Calculations on Fe4Co4PtNi intermetallic (space group Amm2) (at 15 GPa) with v2-sregTM yield a density of states within about 0.2 eV of the Fermi energy of 0.886 states/eV per atom, a spin polarisation of the electronic states near the Fermi level of -31.87 % and a largest on-site spin moment of 2.618 Bohr magnetons. With r²SCAN+D3(BJ)-ATM+SOC, we obtain for In4BiS3 (space group I4/mmm) (at 6 GPa) a density of states within about 0.2 eV of the Fermi energy of 0.334 states/eV per atom. With rVV10, we obtain for silver telluride (Ag2Te3) (space group R-3m) a density of states within about 0.2 eV of the Fermi energy of 0.610 states/eV per atom. With DFT-LDA, we obtain for ZrTa2Fe3 intermetallic (space group P4/mmm) a density of states within about 0.2 eV of the Fermi energy of 0.860 states/eV per atom, a spin polarisation of the electronic states near the Fermi level of 58.32 % and a largest on-site spin moment of 0.779 Bohr magnetons. Calculations on delafossite PtCoO2 (-3% uniaxial strain along [1-100], other dimensions held) with r2SCAN meta-GGA yield a density of states within about 0.2 eV of the Fermi energy of 0.119 states/eV per atom and a uniaxial stress σ (positive in tension) of -12.73 GPa. With MS0, we obtain for MgPt2Al intermetallic (space group P4/mmm) (+0.5% uniaxial strain along [001]) a density of states within about 0.2 eV of the Fermi energy of 0.238 states/eV per atom, a Fermi-surface average of vF of 8.697 10⁵ m/s, an elastic strain energy of 0.211 meV atom⁻¹ and a uniaxial stress σ (positive in tension) of 0.762 GPa. Calculations on MgCuO2 (space group I4mm) with r²SCAN+D3(BJ) (remark: doubtful) yield a density of states within about 0.2 eV of the Fermi energy of 0.177 states/eV per atom and a Fermi-surface average of vF of 6.698 10⁵ m/s. Calculations on VFeGa intermetallic (space group I4mm) with DFT (PBEsol) yield a density of states within about 0.2 eV of the Fermi energy of 0.590 states/eV per atom, a Fermi-surface average of vF of 1.984 10⁵ m/s, a modulus of rigidity (Hill average) of 90.92 GPa, an aggregate Young's modulus Y (VRH) of 237.2 GPa, an elastic tensor component C11 of 325.0 GPa and an elastic tensor component C12 of 123.8 GPa. With rVV10, we obtain for HfTaSe3Te (space group P3m1) a density of states within about 0.2 eV of the Fermi energy of 0.475 states/eV per atom, a modulus of rigidity (Hill average) of 23.88 GPa, an aggregate Young's modulus Y (VRH) of 59.03 GPa, an elastic tensor component C11 of 107.3 GPa, an elastic tensor component C12 of 24.66 GPa and an elastic tensor component C13 of 13.09 GPa. With OFR2, we obtain for ordered Hf0.5Zr0.5SnAs (space group P4mm) a density of states within about 0.2 eV of the Fermi energy of 0.419 states/eV per atom. With r2SCAN meta-GGA, we obtain for calcium silver silicide (CaAg2Si2) (space group I4/mmm) (+1.2% biaxial strain in the (100) plane) a density of states within about 0.2 eV of the Fermi energy of 0.275 states/eV per atom, an elastic strain energy of 2.957 meV atom⁻¹ and a mean in-plane stress σ∥ (positive = tensile) of 1.973 GPa. With MS-B86bl, we obtain for Co4Ni intermetallic (space group Immm) a density of states within about 0.2 eV of the Fermi energy of 0.865 states/eV per atom, a spin polarisation of the electronic states near the Fermi level of -68.64 % and a largest on-site spin moment of 1.846 Bohr magnetons. Calculations on W3CoNi4 (space group P4/mmm) (on the lattice of Fe3CoNi4) with DFT-LDA yield a density of states within about 0.2 eV of the Fermi energy of 0.999 states/eV per atom, a spin polarisation of the electronic states near the Fermi level of -36.75 % and a largest on-site spin moment of 1.333 Bohr magnetons. Calculations on CaCd5As4 (space group P-3m1) with DFT (PBEsol) yield a density of states within about 0.2 eV of the Fermi energy of 0.161 states/eV per atom. Calculations on cesium manganese fluoride (CsMnF6) (space group R-3m) with DFT (PBEsol) (remark: doubtful: the average over energy may be far from the value at the Fermi level itself, and can even change the other way) yield a density of states within about 0.2 eV of the Fermi energy of 0.943 states/eV per atom. Calculations on nickel germanide (Ni7Ge) (space group Fm-3m) with WC yield a density of states within about 0.2 eV of the Fermi energy of 1.323 states/eV per atom, a spin polarisation of the electronic states near the Fermi level of -62.62 % and a largest on-site spin moment of 0.558 Bohr magnetons. With TM, we obtain for Ba2WTiO6 (space group Fm-3m) (on the lattice of Sr2WTiO6) a density of states within about 0.2 eV of the Fermi energy of 0.282 states/eV per atom. With SCAN+rVV10, we obtain for sodium beryllium antimonide (NaBe4Sb3) (space group R-3m) a density of states within about 0.2 eV of the Fermi energy of 0.102 states/eV per atom. With BLYP, we obtain for Lu4CS3 (space group Cmmm) a density of states within about 0.2 eV of the Fermi energy of 0.262 states/eV per atom. Calculations on PdCuAsO (space group P4/nmm) (+1.5% biaxial strain in the (001) plane) with LDA+U yield a density of states within about 0.2 eV of the Fermi energy of 0.528 states/eV per atom. With DFT (PBEsol), we obtain for lanthanum manganese iridium arsenide (La2MnIr3As4) (space group P-4m2) a density of states within about 0.2 eV of the Fermi energy of 0.506 states/eV per atom, a spin polarisation of the electronic states near the Fermi level of 11.68 % and a largest on-site spin moment of 3.133 Bohr magnetons. With WC, we obtain for barium rhodium oxide (BaRhO3) (space group P6_3/mmc) a density of states within about 0.2 eV of the Fermi energy of 0.560 states/eV per atom. With r²SCAN-L, we obtain for ordered LuP0.25As0.25Sb0.5 (space group P2/m) a density of states within about 0.2 eV of the Fermi energy of 0.124 states/eV per atom. Calculations on Co3PtAl4 intermetallic (space group Pmmm) (on the lattice of Ru3PtAl4) with r2SCAN meta-GGA yield a density of states within about 0.2 eV of the Fermi energy of 0.387 states/eV per atom, a spin polarisation of the electronic states near the Fermi level of 12.41 % and a largest on-site spin moment of 0.986 Bohr magnetons. With HSE06 hybrid DFT, we obtain for IrRh3 intermetallic (space group Pm-3m) a density of states within about 0.2 eV of the Fermi energy of 0.759 states/eV per atom and a Fermi-surface average of vF of 7.676 10⁵ m/s. Calculations on Ca4Cu3Zn intermetallic (space group Pmm2) with r2SCAN meta-GGA yield a density of states within about 0.2 eV of the Fermi energy of 0.604 states/eV per atom. With rMS-RPBEl, we obtain for SrMg2Au2Pb2 intermetallic (space group R-3m) a density of states within about 0.2 eV of the Fermi energy of 0.297 states/eV per atom. With vdW-DF3-opt1, we obtain for Rb2NbBr2I4 (space group C2/m) (+1.5% uniaxial strain along [100], other dimensions held) a density of states within about 0.2 eV of the Fermi energy of 1.119 states/eV per atom. With DFT-LDA, we obtain for BaAgGa3 intermetallic (space group I4mm) a density of states within about 0.2 eV of the Fermi energy of 0.432 states/eV per atom. Calculations on yttrium scandium oxide (YSc2O3) (space group P-3m1) with SCAN+rVV10 yield a density of states within about 0.2 eV of the Fermi energy of 0.388 states/eV per atom. Calculations on MgAuSn2 intermetallic (space group Cmcm) with HSEsol yield a density of states within about 0.2 eV of the Fermi energy of 0.322 states/eV per atom. With DFT (PBEsol), we obtain for TiNbMo3Al3 (space group Pmm2) (+4.5% shear strain between [100] and [001]) a density of states within about 0.2 eV of the Fermi energy of 0.667 states/eV per atom, an elastic strain energy of 12.71 meV atom⁻¹ and a tangential stress of 5.798 GPa.